Computed values

bare cubic TaN(100), distorted, reaction H2 → H* + H* (dissociative adsorption), A = 1.54 nm² per surface cell | transition-state theory on RPBE//r²SCAN+rVV10 (remark: r2SCAN+rVV10 missed its lab check on barriers; its electronic state is in doubt; other bonds change too; the ideal slab's distortion is peculiar to this cell) | log10 of the rate of crossing the barrier in s⁻¹ (from the gas at 1 Torr, per free site, 100 °C) -3.7 | log10 of the rate of crossing the barrier in s⁻¹ (from the gas at 1 Torr, per free site, 200 °C) -2.2 | log10 of the rate of crossing the barrier in s⁻¹ (from the gas at 1 Torr, per free site, 300 °C) -1.2 | log10 of the rate of crossing the barrier in s⁻¹ (from the gas at 1 Torr, per free site, 400 °C) -0.4
Si0.5Ge0.5(100) with Si–OH and Ge–H on each Si–Ge dimer, placed on alternate sides of the dimer row, reaction O-H* + TiCl4 → O-TiCl3* + HCl (first ligand exchange), A = 1.22 nm² per surface cell | transition-state theory on RPBE//r²SCAN+rVV10 (remark: r2SCAN+rVV10 missed its lab check on barriers; one random arrangement of the alloy) | log10 of the rate of crossing the barrier in s⁻¹ (from the gas at 1 Torr, per free site, 200 °C) -6.6 | log10 of the rate of crossing the barrier in s⁻¹ (from the gas at 1 Torr, per free site, 300 °C) -5.3 | log10 of the rate of crossing the barrier in s⁻¹ (from the gas at 1 Torr, per free site, 400 °C) -4.3